{"compound": "In4GaP2As3", "space_group": "P1", "system": "substitutional nitrogen impurity at the phosphorus site (N_{P}) (next to 1 Ga and 3 In), on 1 of 6 sublattice sites", "method": "HSE", "remark": "doubtful: it includes the strain energy of another functional's geometry", "substitution energy [eV]": 1.56}
{"compound": "SrMg5Y4", "space_group": "P4/mmm", "system": "Lu substituting for Y (next to 8 Mg and 6 Y), 1 in 16", "method": "r²SCAN", "substitution energy [eV]": 0.19}